{"compound": "orthorhombic ZnVO₃", "space_group": "Cmcm", "system": "(0 1 0) slab, 5.1 Å film", "method": "HSEsol", "calculated band gap [eV]": 2.90}
{"compound": "Sc₃Ir₂Ga₄", "system": "(001)-oriented slab, about 14 Å thick (on the ordered crystal's own axes), with Zn for the outermost Ga", "method": "rev-vdW-DF2", "work function Φ [eV]": 4.09}
{"compound": "Ta4WC2N3", "space_group": "Cm", "system": "neutral C-on-N antisite (site 1 of 3), 30-atom cell", "method": "DFT-PBEsol", "electronic density of states near the Fermi level (within about 0.4 eV) [states/eV per atom]": 0.361}
{"compound": "orthorhombic MgZnAg₄Si₂S₈", "space_group": "Amm2", "method": "DFT-HSE06", "strong-absorption onset (α = 10 μm⁻¹) [eV]": 4.144, "power reflection coefficient at 589 nm [%]": 16.12, "real part of the complex refractive index at 589 nm": 2.342, "extinction coefficient k at 589 nm": 0.000, "real part of the complex refractive index at 193 nm": 2.498, "extinction coefficient k at 193 nm": 1.280}
{"compound": "Cu5Al4", "space_group": "I4/mmm", "method": "BEEF-vdW", "electronic density of states near the Fermi level (within about 0.4 eV) [states/eV per atom]": 0.306}
{"compound": "tetragonal Ta₃Mo₂", "space_group": "I4/mmm", "system": "neutral interstitial hydrogen atom, 25-atom cell", "method": "DFT-PBEsol", "electronic density of states near the Fermi level (within about 0.4 eV) [states/eV per atom]": 0.776}
{"compound": "rhombohedral Rh₃Ga₄", "space_group": "R3̄m", "system": "substitutional gold impurity at the rhodium site (14-fold site), 1 in 12", "method": "DFT-r2SCAN", "a-axis length [Å]": 4.217, "cell parameter along the c axis [Å]": 20.40, "⟨d_NN⟩ (dopant site, 14-fold coordination) [Å]": 2.794, "ΔV/V (per-atom volumes) [%]": 1.102}
{"compound": "tetragonal Nb₅Ru₃", "space_group": "P4/mmm", "system": "(1 1 0) slab, 6.7 Å film", "method": "DFT-r2SCAN", "specific surface energy [J/m^2]": 2.31}
{"compound": "monoclinic Ti₃In₂Se₆", "space_group": "C2/m", "method": "GAM", "remark": "doubtful: it includes the strain energy of another functional's geometry", "ΔE_f [eV atom⁻¹]": -0.48}
{"compound": "tetragonal MnFe₄", "space_group": "I4/mmm", "system": "(0 0 1) slab, 7.0 Å film", "method": "PBEsol+SOC", "specific surface energy [J/m^2]": 3.01}
{"compound": "HfSHBr", "system": "substitutional niobium impurity at the hafnium site in a sheet, 1 in 9", "method": "DFT-HSE06", "remark": "doubtful", "EA [eV]": 4.81}
{"compound": "La3RuTe", "space_group": "C2/m", "system": "I substituting for Te, 1 in 6", "method": "DFT-r2SCAN", "remark": "doubtful: the cells may differ in a second way, such as a distortion that only some of them made, so their differences needn't come from the stated change", "electronic density of states near the Fermi level (within about 0.4 eV) [states/eV per atom]": 0.692}
{"compound": "Hg2Zn3S2Te3", "space_group": "Imm2", "system": "(010) surface, 8.5 Å film", "method": "DFT-r2SCAN", "ionization potential (IP) [eV]": 4.97}
{"compound": "orthorhombic K₃H₂F", "space_group": "Immm", "method": "HISS", "calculated minimum direct band gap [eV]": 5.654}
{"compound": "Hf3ZrO8", "space_group": "P-42m", "system": "neutral Zr-on-Hf antisite (site 1 of 2), 24-atom cell", "method": "DFT-r2SCAN", "calculated largest energy gap near the Fermi level [eV]": 4.916, "calculated electronic gap between occupied and empty levels [eV]": 4.916}
{"compound": "orthorhombic Nb₈Fe", "space_group": "Fmmm", "system": "(0 1 0) slab, 9.7 Å film", "method": "MEAM (force field)", "specific surface energy [J/m^2]": 2.53}